Computed values

Formula; Case; Method; Largest Al-N bond length inside the adsorbate [Å]; Largest C-N bond length inside the adsorbate [Å]
Al(CH3CH(CH2)CH3)(Me-amd) adsorbed on Al/Ir-terminated IrAl(110); Me-amd: N,N'-dimethylacetamidinate; rev-vdW-DF2; 2.05; 1.47